First-principles data

CaLaNiCu [Amm2], (010) surface, 5.9 Å film; HSEsol (remark: doubtful: it includes the strain energy of another functional's geometry); surface energy: 1.01 J/m2
intermetallic CaIn$_2$ [P6$_3$/mmc], (11$\bar{2}$0)-oriented surface, film thickness 9.7 Å; vdW-DF (remark: doubtful: it includes the strain energy of another functional's geometry); surface energy: 0.67 J/m2
NiCu [C2/m], (001) surface, 4.2 Å film; EAM (force field); surface energy: 1.74 J/m2
intermetallic Ba$_3$Sr$_2$Ca [Cmmm], (100)-oriented surface, film thickness 6.6 Å; PET-OMAD-S (machine-learned potential); surface energy: 0.23 J/m2
NaCd$_4$As$_3$ (sodium cadmium arsenide) [R$\bar{3}$m], (11$\bar{2}$0)-oriented surface, film thickness 11.1 Å; GGA-PBEsol; surface energy: 0.51 J/m2
VCo4Al5 [P4/mmm], (110) surface, 5.9 Å film; r²SCAN (remark: doubtful); surface energy: 2.16 J/m2
intermetallic Y$_2$Cu$_2$Ga [C2/c], (010)-oriented surface, film thickness 8.1 Å; PET-MAD-S 1.6 (machine-learned potential); surface energy: 1.33 J/m2
CsAcS$_2$ (cesium actinium sulfide) [R3m], (11$\bar{2}$0)-oriented surface, film thickness 4.4 Å; mBEEF (remark: doubtful: it includes the strain energy of another functional's geometry); surface energy: 0.44 J/m2
HfO2 [Pbcn], (100) surface, 9.8 Å film; HSE; surface energy: 1.92 J/m2
intermetallic Ca$_3$Zn [Pnma], (010)-oriented surface, film thickness 9.9 Å; vdW-DF-cx (remark: doubtful: it includes the strain energy of another functional's geometry); surface energy: 0.86 J/m2
D019 WIr$_3$ [P6$_3$/mmc], (10$\bar{1}$0)-oriented surface, film thickness 9.5 Å; MACE-MPA-0 (machine-learned potential); surface energy: 2.94 J/m2
CsCaSbCl$_6$ [P312], (11$\bar{2}$0)-oriented surface, film thickness 3.5 Å; BLYP (remark: doubtful: it includes the strain energy of another functional's geometry); surface energy: 0.13 J/m2
Sr3Zn3Ga [P-1], (110) surface, 8.4 Å film; HSE (remark: doubtful: it includes the strain energy of another functional's geometry); surface energy: 0.65 J/m2
Mg$_4$SnSb (magnesium tin antimonide) [P4/mmm], (101)-oriented surface, film thickness 7.8 Å; HSE (remark: doubtful: it includes the strain energy of another functional's geometry); surface energy: 0.39 J/m2
ZrPd$_2$Sb (zirconium palladium antimonide) [P6$_3$/mmc], (10$\bar{1}$0)-oriented surface, film thickness 11.5 Å; r²SCAN; surface energy: 1.56 J/m2
MgPd$_2$As (magnesium palladium arsenide) [Pnma], (001)-oriented surface, film thickness 8.4 Å; HSE (remark: doubtful: it includes the strain energy of another functional's geometry); surface energy: 1.02 J/m2
SrRh$_2$SiGe [P4/nmm], (110)-oriented surface, film thickness 4.2 Å; r²SCAN+SOC (remark: doubtful: it includes the strain energy of another functional's geometry); surface energy: 1.13 J/m2
intermetallic Au$_8$In [C2/m], (100)-oriented surface, film thickness 8.6 Å; LDA (remark: doubtful: it includes the strain energy of another functional's geometry); surface energy: 1.66 J/m2
ZrNi2Sn [P63/mmc], (10-10) surface, 7.3 Å film; HSE (remark: doubtful: it includes the strain energy of another functional's geometry); surface energy: 2.13 J/m2
fluorite calcium fluoride, (311)-oriented surface, film thickness 8.2 Å; r²SCAN; surface energy: 1.15 J/m2 [lab value: CaF2 (fluorite, Fm-3m): surface energy 0.45 J/m² (controlled cleavage)]
intermetallic Fe$_8$Al$_3$ [R$\bar{3}$m], (10$\bar{1}$1)-oriented surface, film thickness 3.4 Å; PBEsol+SOC; surface energy: 2.64 J/m2
CoPt2 [P-62m], (10-10) surface, 6.3 Å film; HISS (remark: doubtful: it includes the strain energy of another functional's geometry); surface energy: 1.12 J/m2
intermetallic Cu$_4$Al [P$\bar{3}$m1], (10$\bar{1}$1)-oriented surface, film thickness 9.0 Å; HSE (remark: doubtful: it includes the strain energy of another functional's geometry); surface energy: 1.32 J/m2
TiCrN (titanium chromium nitride) [P4/nmm], (100)-oriented surface, film thickness 7.3 Å; LDA (remark: doubtful: it includes the strain energy of another functional's geometry); surface energy: 3.63 J/m2
intermetallic Ag$_3$Cu$_2$Al$_2$ [R3m], (11$\bar{2}$0)-oriented surface, film thickness 5.6 Å; PET-MAD-S 1.6 (machine-learned potential); surface energy: 1.15 J/m2
intermetallic Au$_6$CuSn$_{12}$ [R$\bar{3}$], (10$\bar{1}$1)-oriented surface, film thickness 7.7 Å; HSE (remark: doubtful: it includes the strain energy of another functional's geometry); surface energy: 0.56 J/m2
LaPdSn2 [Cmcm], (001) surface, 4.6 Å film; GGA-PBEsol; surface energy: 0.96 J/m2
RbAgH$_2$Br$_4$ [I222], (100)-oriented surface, film thickness 9.2 Å; HSE; surface energy: 0.18 J/m2
thallium nickelate (TlNiO$_3$) [Pnma], (001)-oriented surface, film thickness 5.2 Å; GGA-PBEsol; surface energy: 0.89 J/m2
scheelite-type LuVO4 [I41/a], (101) surface, 9.0 Å film; HSE12s (remark: doubtful: it includes the strain energy of another functional's geometry); surface energy: 1.00 J/m2
Ni$_5$Zn$_2$As (nickel zinc arsenide) [I4/mmm], (100)-oriented surface, film thickness 9.0 Å; HSE (remark: doubtful: it includes the strain energy of another functional's geometry); surface energy: 1.62 J/m2
BaAg$_2$BiAs (barium silver bismuth arsenide) [P4/nmm], (100)-oriented surface, film thickness 9.4 Å; GGA-PBEsol; surface energy: 0.65 J/m2